First-principles data

compound & system & theory & remark & result \\
\hline
SiF$_3$ adsorbed on silicon-terminated IrSi(011) (lattice axes b < a < c) with a precoverage of 5.1 Cl per nm² & slab cell with a surface area of 1.57 nm² & optB88-vdW//rev-vdW-DF2 & the same calculation in rev-vdW-DF2 missed its lab check on clean surfaces & ΔE$_f$ (vs. HF(g), SiH$_4$(g), H$_2$(g)) -4.69 eV; change in adsorbate binding energy from the clean surface (positive = weakened, negative = strengthened) 0.54 eV \\
interstitial O near the interface of SiO2 on the polar faces of Al0.25Ga0.75N & 5.7 Å into the amorphous SiO2 from interface 2, the N face, (000-1), of Al0.25Ga0.75N against SiO2, bonded to 1 O + 1 Si at charge +1, bonded to 1 Ga + 1 Si at charge -2, Fermi level at the VBM of Al0.25Ga0.75N, against O2 molecules & r2SCAN & one site in one model; includes a wider rearrangement of the stack; the defect moves or rebonds away from this site; not converged with the cell's size; its depth differs with its charge; not checked against measurements & formation energy of the -2 charge state 4.93 eV \\
HCOO adsorbed on N(CH$_3$)$_2$-precovered Mo(110) with 4.5 N(CH$_3$)$_2$ per nm² & slab cell with a surface area of 1.12 nm² & RPBE//rev-vdW-DF2 & the same calculation in rev-vdW-DF2 missed its lab check on clean surfaces; the layer rearranges into a higher form than its reference, and a lower one may exist; an adsorbed state may be short-lived & ΔE$_f$ (vs. H$_2$O(g), CH$_4$(g), H$_2$(g)) 2.15 eV; change in adsorbate binding energy from the clean surface (positive = weakened, negative = strengthened) 1.17 eV \\
silicon vacancy close to the Si(001)/Si$_2$N$_2$O interface & on the Si side, 2.1 Å from interface 2, site with 4 Si nearest neighbors, Fermi level at the Si valence band maximum, Si reservoir & HISS & one site in one model; not checked against measurements & formation energy of the +2 charge state 1.75 eV; formation energy of the +1 charge state 1.64 eV; formation energy of the 0 charge state 2.14 eV; formation energy of the -1 charge state 3.50 eV \\
CH$_2$C(CH$_2$)NH on the Al/Cu-terminated η2-CuAl(001) surface, with a the longest and b the shortest cell axis & - & r²SCAN+rVV10//rev-vdW-DF2 & the same calculation in rev-vdW-DF2 missed its lab check & ΔE$_f$ (vs. CH$_4$(g), NH$_3$(g), H$_2$(g)) 1.92 eV \\
cyclo[C(CH3)CH2CH2CHCH] adsorbed on Al-terminated D023-ZrAl3(110) & - & RPBE//rev-vdW-DF2 & the same calculation in rev-vdW-DF2 missed its lab check & formation energy relative to CH$_4$(g) and H$_2$(g) 6.35 eV \\
O interstitial at SiO$_2$/4H-SiC interfaces on the two polar faces & 0.6 Å into the amorphous SiO2 from interface 2, the C face, (000-1), of 4H-SiC against SiO2, bonded to 2 Si at charge 0, bonded to 2 Si at charge -2, Fermi level at the VBM of 4H-SiC, against O2 molecules & HISS & one site in one model; the defect moves or rebonds away from this site; not checked against measurements & formation energy of the 0 charge state -2.51 eV \\
an O vacancy near the interface of amorphous La2O3 on amorphous SiO2 & 4.0 Å into the amorphous La2O3 from interface 2, at a site bonded to 4 La, Fermi level at the VBM of amorphous La2O3, against O2 molecules & HSE06 & one site in one model; not converged with the cell's size; not checked against measurements & formation energy of the +1 charge state 2.61 eV; formation energy of the -2 charge state 15.28 eV \\
CH$_2$CH(CH$_2$)NC(CH$_3$)NC(CH$_2$)CH$_2$ adsorbed on the Al-terminated NiAl(100) surface & - & RPBE//rev-vdW-DF2 & the same calculation in rev-vdW-DF2 missed its lab check & ΔE$_f$ (vs. CH$_4$(g), NH$_3$(g), H$_2$(g)) 7.81 eV \\
CH2C adsorbed on Ir(111) precovered with 3.9 C per nm² & 1.03 nm² cell & RPBE//rev-vdW-DF2 & the same calculation in rev-vdW-DF2 missed its lab check on clean surfaces; the search may have missed a lower arrangement of the layer & formation energy relative to CH$_4$(g) and H$_2$(g) 2.61 eV; change in adsorbate binding energy from the clean surface (positive = weakened, negative = strengthened) 0.52 eV \\
silicon vacancy close to the Si(001)/HfO$_2$ interface & 0.3 Å into the Si from interface 2, the lower (001) face of Si against HfO2, at a site bonded to 2 O + 2 Si, Fermi level at the VBM of Si, against Si & HSE06 & one site in one model; the defect moves or rebonds away from this site; includes a wider rearrangement of the stack; not checked against measurements & formation energy of the +1 charge state 2.17 eV \\
CH3CNC(CH2)CH2 adsorbed on Co/Si-terminated CoSi2(110) & - & optB88-vdW//rev-vdW-DF2 & the same calculation in rev-vdW-DF2 missed its lab check; the surface itself rearranges & ΔE$_f$ (vs. CH$_4$(g), NH$_3$(g), H$_2$(g)) 4.42 eV \\
Ni(CH2CHCH)Cp adsorbed on Ni/Si-terminated NiSi(010) (axes b < a < c) & - & RPBE//rev-vdW-DF2 & the same calculation in rev-vdW-DF2 missed its lab check; an adsorbate's ring lies on the surface, and has nearly left its metal & energy of formation from Ni(s), CH$_4$(g) and H$_2$(g) 9.77 eV \\
NH on Al/Co-terminated CoAl(110) in the presence of preadsorbed Al(CH$_3$) (6.6 × 10¹⁴ cm⁻²) & slab cell with a surface area of 0.91 nm² & optB88-vdW//rev-vdW-DF2 & the same calculation in rev-vdW-DF2 missed its lab check on clean surfaces; an adsorbed state may be short-lived & formation energy relative to NH$_3$(g) and H$_2$(g) 0.05 eV; change in adsorbate binding energy from the clean surface (positive = weakened, negative = strengthened) 0.60 eV \\
O atom in an interstitial position near the boundary between monoclinic HfO$_2$(001) and amorphous SiO$_2$ & depth 5.5 Å in amorphous SiO$_2$ measured from interface 1, 1 O bonds in the +2 charge state, 2 Si bonds in the -2 charge state, E$_F$ at VBM(m-HfO$_2$), chemical potential from isolated O$_2$ & r2SCAN & one site in one model; not converged with the cell's size; its depth differs with its charge; not checked against measurements & formation energy of the -2 charge state 3.55 eV \\
C2 adsorbed on the Si-terminated NbSi$_2$(10$\bar{1}$2) surface precovered with 11.7 Si atoms/nm² & slab cell with a surface area of 1.53 nm² & r²SCAN+rVV10//rev-vdW-DF2 & the same calculation in rev-vdW-DF2 missed its lab check on clean surfaces; the surface itself rearranges; the layer rearranges into a lower form than its reference & formation energy relative to CH$_4$(g) and H$_2$(g) 4.16 eV; change in adsorbate binding energy from the clean surface (positive = weakened, negative = strengthened) 0.53 eV \\
SiHI$_2$ adsorbed on CsCl-type RuSi(110), Ru/Si termination, I precoverage 5.1 nm⁻² & slab cell with a surface area of 0.97 nm² & r²SCAN+rVV10//rev-vdW-DF2 & the same calculation in rev-vdW-DF2 missed its lab check on clean surfaces & ΔE$_f$ (vs. HI(g), SiH$_4$(g), H$_2$(g)) -2.07 eV; change in adsorbate binding energy from the clean surface (positive = weakened, negative = strengthened) 1.57 eV \\
N vacancy near the interface of SiO$_2$ on Si$_3$N$_4$ & a-SiO$_2$ side, 1.1 Å from interface 1, site with 3 Si nearest neighbors, Fermi level at the valence band maximum of a-Si$_3$N$_4$, N$_2$ molecule reference & HISS & one site in one model; the defect moves or rebonds away from this site; its rebonding leaves an atom further out short of a bond; not converged with the cell's size; not checked against measurements & formation energy of the 0 charge state 2.88 eV \\
AlH2Cp adsorbed on Al-terminated Ni2Al3(10-11) & - & RPBE//rev-vdW-DF2 & the same calculation in rev-vdW-DF2 missed its lab check; an adsorbate's ring lies on the surface, and has nearly left its metal & formation energy (against AlH2Cp(g)) -1.07 eV; energy of formation from Al(s), CH$_4$(g) and H$_2$(g) 6.09 eV \\
CH$_3$NH adsorbed on Al/Cu-terminated θ-CuAl$_2$(101) & - & RPBE//rev-vdW-DF2 & the same calculation in rev-vdW-DF2 missed its lab check & ΔE$_f$ (vs. CH$_4$(g), NH$_3$(g), H$_2$(g)) 0.62 eV \\
one absorbed water molecule (undissociated or split into a hydroxyl pair) in amorphous InGaZnO$_4$ at a reduced mass density of 5.53 g/cm³ & at a site beside a void where it rests at charge 0 as two hydroxyls, with O bonded to Zn at 1.96 Å, Zn at 2.00 Å, Zn at 2.02 Å, and O bonded to Zn at 2.00 Å, In at 2.11 Å, Fermi level at the conduction band minimum, against water vapour & HSE06 (relaxed in HSE06) & a learned potential made the glass; not checked against measurements, and a related check on crystals missed; without dispersion; one site in one model; includes a lasting rearrangement of the glass & energy required to form the defect in charge state 0 -1.71 eV \\
SiCl$_3$ on δ-Ni$_2$Si(100) in the b < a < c setting, Ni-terminated, precovered with PF$_3$ (2.9 nm⁻²) & slab cell with a surface area of 1.05 nm² & rev-vdW-DF2 & this method missed its lab check on clean surfaces & ΔE$_f$ (vs. HCl(g), SiH$_4$(g), H$_2$(g)) -3.86 eV; change in adsorbate binding energy from the clean surface (positive = weakened, negative = strengthened) 0.10 eV \\
interstitial O near the interfaces of HfO$_2$ on an interfacial SiO$_2$ layer on Si(001) & 1.6 Å into the amorphous HfO2 from interface 2, the first interface of SiO2 with HfO2, bonded to 4 Hf at charge -2, Fermi level at the VBM of Si, against O2 molecules & HSE06 & one site in one model; not checked against measurements & formation energy of the -2 charge state -2.26 eV \\
interstitial O near the interface of amorphous Al2O3 on amorphous InGaZn4O7 & 0.7 Å into the amorphous Al2O3 from interface 1, bonded to 1 Al + 3 Zn at charge +1, bonded to 1 Al + 1 Ga + 1 Zn at charge -2, Fermi level at the VBM of amorphous InGaZn4O7, against O2 molecules & HISS & one site in one model; not converged with the cell's size; not checked against measurements & formation energy of the -2 charge state 4.67 eV \\
OOH adsorbed on CO-precovered Ru(0001) with 9.8 CO per nm² & slab cell with a surface area of 1.02 nm² & r²SCAN+rVV10//rev-vdW-DF2 & the same calculation in rev-vdW-DF2 missed its lab check on clean surfaces; an adsorbed state may be short-lived & formation energy relative to H$_2$O(g) and H$_2$(g) 2.62 eV \\
substitutional F on the O site in amorphous Ga-Zn-O (Ga:Zn = 5:1) & at an O site with original Ga–O bond lengths of 1.81, 1.87 and 1.96 Å, E$_F$ at the CBM, referenced to ½F$_2$ and ½O$_2$ & HSE06 & a learned potential made the glass; not checked against measurements; one site in one model & energy required to form the defect in charge state +1 -0.21 eV \\
an O vacancy near the interface of amorphous SiO2 on β-Ga2O3(-201) & 6.1 Å into the β-Ga2O3 from interface 2, at a site bonded to 4 Ga, Fermi level at the VBM of β-Ga2O3, against O2 molecules & r2SCAN & one site in one model; not converged with the cell's size; an unsure charge correction; not checked against measurements & formation energy of the +2 charge state 0.25 eV \\
W-on-Hf substitution near the interface between an amorphous HfO$_2$ overlayer and a WSe$_2$ monolayer & 2.7 Å into the amorphous HfO2 from interface 1, at a site bonded to 7 O, Fermi level at the VBM of monolayer WSe2, against bcc W and hcp Hf & HISS & one site in one model; includes a wider rearrangement of the stack; not converged with the cell's size; a hybrid's energy for a metal is a doubtful reference; not checked against measurements & formation energy of the -1 charge state 8.78 eV \\
Ta(cyclo[CCHCHCHCH])Cp adsorbed on N-terminated ε-TaN(10-11) & - & rev-vdW-DF2 & this method missed its lab check; an adsorbate's ring lies on the surface, and has nearly left its metal & energy of formation from Ta(s), CH$_4$(g) and H$_2$(g) 7.53 eV \\
SiH$_3$ on Co/Si-terminated CoSi(100) with preadsorbed acac (2.6 nm⁻²) & 1.56 nm² cell, acac: acetylacetonate & RPBE//rev-vdW-DF2 & the same calculation in rev-vdW-DF2 missed its lab check on clean surfaces & formation energy relative to SiH$_4$(g) and H$_2$(g) 0.22 eV \\
substitutional Cl on the O site in amorphous Ga-Zn-O (Ga:Zn = 1:2) & average over sites, Fermi energy at the conduction band bottom, with respect to ½Cl$_2$ and ½O$_2$ & HISS & a learned potential made the glass; not checked against measurements & energy required to form the defect in charge state +1 2.38 eV \\
Al(CH$_3$)$_2$ on Al-terminated RuAl(100) with 5.6 Cl atoms per nm² preadsorbed & slab cell with a surface area of 1.07 nm² & rev-vdW-DF2 & this method missed its lab check on clean surfaces; the search may have missed a lower arrangement of the layer & energy of formation from Al(s), CH$_4$(g) and H$_2$(g) -0.25 eV; change in adsorbate binding energy from the clean surface (positive = weakened, negative = strengthened) -1.10 eV \\